Compound  Case  Theory  Remark  Result
non-crystalline SiO2 with 4.1 surface OH groups per square nanometer  reaction O-H* + AlMe3 → O-AlMe2* + CH4 (AlMe3 = trimethylaluminium) at a full inhibitor layer of acetic acid (bound by AcOH + OH* → C2H3O2* + H2O; 3.4 per nm²), A = 1.45 nm² per cell  HSE06-D3(BJ)//r2SCAN+rVV10  not checked against measurements; one patch of a glass that a learned potential made; the slab has a lower form  transition-state energy (relative to the separated reactants) -0.05 eV; activation barrier (from the adsorbed state) 1.13 eV; shift of the transition-state energy by the inhibitor (inhibited less uninhibited surface, each at its best site) 0.83 eV; reaction energy (from the separated reactants to the adsorbed products) -2.57 eV; reaction energy (from the separated reactants to the separated products) -2.39 eV
bare W(110)  reaction ZrCl4 → ZrCl3* + Cl* at a full inhibitor layer of butanethiol (bound by BuSH → C4H9* + S* + ½ H2; 2.7 per nm²), 1.48 nm² cell  r2SCAN+rVV10  not checked against measurements; the inhibitors move aside, over an unknown barrier; the top may be a constrained point on the way into the layer  transition-state energy (relative to the separated reactants) -0.13 eV
amorphous HfO2 with 6.7 OH per nm²  reaction MoF6 → MoF5* + F* (with one of the surface's O pulled off it and onto the Mo in the product's settled form), 1.19 nm² cell  optB88-vdW//r2SCAN+rVV10  r2SCAN+rVV10 missed its lab check on barriers; a higher saddle may lie on the way; one patch of a glass that a learned potential made; other bonds change too  transition-state energy (relative to the separated reactants) -1.76 eV
non-crystalline Al2O3 with 7.2 surface OH groups per square nanometer  reaction Mo(CO)6 → Mo(CO)5* + CO at a full inhibitor layer of butylphosphonic acid (bound by BuPO3H2 + OH* → PC4H10O3* + H2O; 5.4 per nm²), A = 1.11 nm² per cell  ωB97M-V//r2SCAN+rVV10  not checked against measurements; a structure isn't fully relaxed; from a constrained structure, not a true saddle; one patch of a glass that a learned potential made; the reference layer relaxed to a lower form; the slab has a lower form  transition-state energy (relative to the separated reactants) 11.88 eV; activation barrier (from the adsorbed state) 12.40 eV
amorphous Si3N4 with 4.3 NH2 and 4.3 NH per nm²  reaction N-H* + MoO2Cl2 → N-MoO2Cl* + HCl at a full inhibitor layer of benzenethiol (bound by PhSH + NH2* → C6H5S* + NH3; 3.4 per nm²), 1.16 nm² cell  ωB97M-V//r2SCAN+rVV10  not checked against measurements; its edge-sharing tetrahedra may be unusually reactive; one patch of a glass that a learned potential made; the slab has a lower form  transition-state energy (relative to the separated reactants) 0.89 eV; activation barrier (from the adsorbed state) 1.56 eV; reaction energy (from the separated reactants to the adsorbed products) 0.31 eV; reaction energy (from the separated reactants to the separated products) 0.68 eV
hydroxylated m-ZrO2(-111) surface (4.5 bridging OH/nm²)  reaction O-H* + SiMe2(NMe2)2 → O-SiMe2(NMe2)* + HNMe2 (SiMe2(NMe2)2 = bis(dimethylamino)dimethylsilane), A = 1.33 nm² per cell  rev-vdW-DF2//r2SCAN+rVV10  r2SCAN+rVV10 missed its lab check on barriers  transition-state energy (relative to the separated reactants) -0.43 eV
bare Ru(0001) surface  reaction HfCp(NMe2)3 → Hf(C5H5)(NMe2)2* + NMe2* (HfCp(NMe2)3 = (cyclopentadienyl)tris(dimethylamido)hafnium) at a full inhibitor layer of butylphosphonic acid (bound by BuPO3H2 → PC4H10O3* + ½ H2; 5.7 per nm²), less one molecule per cell,, A = 1.57 nm² per cell  optB88-vdW//r2SCAN+rVV10  not checked against measurements; a surface atom is drawn up, over an unknown barrier; from a constrained structure, not a true saddle; its electronic state is in doubt; the reference layer relaxed to a lower form  transition-state energy (relative to the separated reactants) 6.67 eV; activation barrier (from the adsorbed state) 7.53 eV; shift of the transition-state energy by the inhibitor (inhibited less uninhibited surface, each at its best site) 8.37 eV
bare Cu(111) surface  reaction C4H9S* + H2O → BuSH + OH* at a full inhibitor layer of butanethiol (bound by BuSH → C4H9S* + ½ H2; 6.1 per nm²), A = 1.48 nm² per cell  RPBE//r2SCAN+rVV10  r2SCAN+rVV10 missed its lab check on layers' densities and losses; a higher saddle may lie on the way  transition-state energy (relative to the separated reactants) 1.86 eV; largest barrier from a minimum on the path itself 0.80 eV
bare TiN(100)  reaction iPrOH → C3H7O* + H* (by C-H scission, on the surface's metal atoms; iPrOH = isopropanol), 1.16 nm² cell  r2SCAN+rVV10  this method missed its lab check on barriers  transition-state energy (relative to the separated reactants) 0.85 eV
bare Mo(110) surface  reaction [C4H7O]* + Ru(EtCp)2 → EtCp* + [C4H7O]Ru(EtCp)* (Ru(EtCp)2 = bis(ethylcyclopentadienyl)ruthenium) at a full inhibitor layer of butanal (bound by butanal → C4H7O* + ½ H2; 5.9 per nm²), A = 1.54 nm² per cell  rev-vdW-DF2//r2SCAN+rVV10  not checked against measurements; from a constrained structure, not a true saddle  transition-state energy (relative to the separated reactants) 8.20 eV; activation barrier (from the adsorbed state) 8.73 eV
H-passivated Si(100)-2×1 with each dimer atom bonded to one H  reaction [C4H9O3P]H* + MoCl5 → [C4H9O3P]MoCl4* + HCl at a full inhibitor layer of butylphosphonic acid (bound by BuPO3H2 + H* → PC4H10O3* + H2; 5.1 per nm²), A = 1.18 nm² per cell  HSE06-D3(BJ)//r2SCAN+rVV10  not checked against measurements; from a constrained structure, not a true saddle; its electronic state is in doubt; the true top may be higher  transition-state energy (relative to the separated reactants) 1.68 eV; activation barrier (from the adsorbed state) 2.26 eV
non-crystalline TiO2 with 4.1 surface OH groups per square nanometer  reaction O-H* + Ru(tmm)(CO)3 → O-Ru(CO)3(tmm·H)* (Ru(tmm)(CO)3 = tricarbonyl(trimethylenemethane)ruthenium) at a full inhibitor layer of acetylacetone (enol) (bound by Hacac + OH* → C5H7O2* + H2O; 2.0 per nm²), A = 1.46 nm² per cell  optB88-vdW//r2SCAN+rVV10  not checked against measurements; from a constrained structure, not a true saddle; one patch of a glass that a learned potential made  transition-state energy (relative to the separated reactants) 0.38 eV; activation barrier (from the adsorbed state) 1.41 eV; shift of the transition-state energy by the inhibitor (inhibited less uninhibited surface, each at its best site) 0.28 eV